{"formula": "rhombohedral graphite (carbon)", "case": "2D slab, layer count 5", "xc": "DFT-LDA", "cleavage energy [J/m2]": 0.12}
{"formula": "WTeS", "sg": "No. 12", "case": "2D slab, layer count 2", "xc": "PET-MAD-S 1.6+D3(BJ) (machine-learned potential)", "cleavage energy [J/m2]": 0.40}